DFT results

formula, system, method, remark, result
isolated Ga atom on bare Si(100) with tilted surface dimers in p(2×2) order, -, transition-state theory on r2SCAN+rVV10, this method missed its lab check on barriers; may depend on the cell and k-mesh, adatom hop rate per path along the easy diffusion direction at 25 °C 210000 s⁻¹; adatom hop rate per path along the easy diffusion direction at 100 °C 6.1e+06 s⁻¹; adatom hop rate per path along the easy diffusion direction at 250 °C 2.9e+08 s⁻¹; adatom hop rate per path along the easy diffusion direction at 400 °C 2.4e+09 s⁻¹
amorphous In-Ga-Zn oxide (In:Ga:Zn = 4:2:3), "In atom (neighbours O at 2.12, 2.16, 2.19, 2.20, 2.30 and 2.60 Å; nearest metal In at 3.33 Å; 6.97 Å from the defect) at an O vacancy (charge +1; the missing O was bonded to 2 In and 2 Zn; nearest metals In at 2.0 Å, Zn at 2.2 Å, Zn at 2.6 Å, In at 3.2 Å and In at 3.5 Å)", r2SCAN meta-GGA, not checked against measurements; a learned potential made the glass; it may ionize in a larger cell; this method's Ga and In couplings were 30 to 70% too small in two measured radicals; the isotropic part lacks core polarization; this form is never the stable one in HSE06, isotropic hyperfine interaction with the indium-115 nucleus 189 MHz; principal ¹¹⁵In hyperfine coupling constant of least magnitude 188 MHz; A_mid(¹¹⁵In) (hyperfine principal value of intermediate magnitude) 188 MHz; ¹¹⁵In hyperfine coupling tensor principal component (largest in magnitude) 192 MHz
F-covered amorphous HfO2 (6.7 F atoms/nm²), "reaction Hf* + F* + H2(g) → HfH* + HF(g) at a top Hf atom (originally bonded to 5 F and 1 O), surface unit cell of 1.19 nm²", rev-vdW-DF2//r2SCAN+rVV10, "not checked against measurements; one patch of a glass that a learned potential made; the surface is metastable, as it has a lower form", ligand-uptake reaction energy 2.00 eV
a-Ta2O5 (4.7 OH/nm²), "tricarbonyl(trimethylenemethane)ruthenium adsorbed on a full inhibitor layer of aniline (bound by aniline + OH* → C6H6N* + H2O; 3.9 per nm²), less one molecule per cell,, 1.27 nm² surface unit cell", transition-state theory on HSE06-D3(BJ)//r2SCAN+rVV10, not checked against measurements; one patch of a glass that a learned potential made; the slab has a lower form; with estimated vibrations, Arrhenius E_des for intact molecular desorption at 250 °C 0.54 eV; log10(k_des/s⁻¹) for molecular desorption at 150 °C 11.1; log10(k_des/s⁻¹) for molecular desorption at 250 °C 12.4
clean Pt(111) surface, "reaction Ru(tmm)(CO)3 → C7H5O3Ru* + H* (by C-H scission; Ru(tmm)(CO)3 = tricarbonyl(trimethylenemethane)ruthenium) at a full inhibitor layer of acetylacetone (enol) (bound by Hacac → C5H7O2* + ½ H2; 2.4 per nm²), supercell area 1.67 nm², p_gas = 10 Pa", transition-state theory on rev-vdW-DF2//r2SCAN+rVV10, not checked against measurements; with estimated vibrations, "log10 of the first-order rate constant for reaction of the adsorbed species, in s⁻¹, at 250 °C -14.6"
one F atom replacing one O atom in amorphous In-Zn oxide (In:Zn atomic ratio 1:2), "O site originally coordinated by Zn (1.99 Å) and three In (2.17, 2.19, 2.35 Å), EF at the CBM, referenced to ½F2 and ½O2", HSE06 (relaxed in HSE06), a learned potential made the glass; not checked against measurements; one site in one model, energy required to form the defect in charge state +1 -1.43 eV; energy required to form the defect in charge state -1 1.30 eV
reaction of the OH⁻ anion with Si(CH2SiH3)(OH)2–NHSiH3 (model compound for SiCN) that cleaves the Si–N linkage in water, "3 additional explicit waters, etchant concentration 1 mol/L, associative mechanism, alternative to the lowest-energy path located", ωB97M-V/SMD//B3LYP-D4, this method missed its lab check; ωB97M-V's Si-N barriers are far below those from measured etch rates, activation free energy at 25 °C (largest rise from the reactants or any earlier minimum) 76.0 kJ mol⁻¹
gas-phase reaction In(allyl)3 → In(allyl)2 + allyl, -, PBE0-D3(BJ), -, "shortest In-C separation between the reactant's central atom and its leaving ligand 2.193 angstrom; max. In-C bond length, leaving ligand in reactant 3.698 angstrom; total bond order to the leaving ligand (Wiberg-Mayer analysis) 0.86; compliance-based force constant of the bond that breaks 162 N/m; Σq_Bader over the atoms of the leaving ligand, reactant state -0.40 e; non-ZPE-corrected dissociation energy to fragments in their unrelaxed geometries 247 kJ mol⁻¹"
(101) surface of α-cristobalite SiO2 with a single-silanol density of 4.9 nm⁻², "Hf atom (in C6H19GaHfN3O2; bonded to O and 3 N) of the adsorbed product of the step Ga-O-H* + Hf(NMe2)4 → Ga-O-Hf(NMe2)3* + HNMe2 (earlier: GaMe3 binds at O-H and loses Me as CH4, then H2O replaces the grafted group's Me with OH, releasing CH4 (twice)), surface concentration Γ = 0.61 nm⁻²", r2SCAN+rVV10, the product may have lower forms, d_Hf-O 1.92 angstrom; shortest Hf–N bond length 2.00 angstrom; maximum bond distance r_max(Hf–N) 2.12 angstrom; height relative to the topmost heavy atom of the surface before adsorption 2.7 angstrom
reaction Cu(acac)2* → Cu(acac)* + acac* on Al-terminated θ-CuAl2(001) precovered with 10.9 O per nm², "1.83 nm² cell, acac: acetylacetonate", rev-vdW-DF2, "this method missed its lab check on clean surfaces' barriers; the surface itself rearranges; a bond is so stretched that an adsorbate may be little more than its pieces; the layer rearranges into a higher form than its reference, and a lower one may exist; an adsorbed state may be short-lived; the layer has a lower arrangement that the search missed; counts from the reactant's rearranged layer; the top may be too high, as its layer is in a higher form than the reactant's; only an estimate, as no saddle converged; further bonds break past the saddle", "reverse barrier height, Eb,rev, from products at infinite separation on the surface 2.02 eV"
dipolar dissociation (DD) channel e⁻ + RuF(NH2) → [NH2]⁻ + [RuF]⁺ + e⁻ (gas phase), -, r2SCAN-D4//ωB97X-D3(BJ), not checked against measurements, thermodynamic energy threshold E_thr at 0 K 11.10 eV
"germanium-doped tetragonal-phase ZrO2 (P42/nmc), doping level 6.25% of cation sites", "film constrained in plane to the (001) net of the polar phase, biaxially strained by -2%, own lowest-energy orientation, alloy modeled by one Zr30Ge2O64 SQS", r2SCAN meta-GGA, the same calculation in r2SCAN+rVV10 missed its lab check, "mean strain-clamped static permittivity, electronic plus ionic 37.4; static permittivity normal to the film at fixed strain, with its fourfold axis in the film's plane 49.8; smallest principal component of the clamped static dielectric tensor 19.2; middle principal static relative permittivity at fixed strain 43.2; largest eigenvalue of the static dielectric tensor at fixed strain 49.9"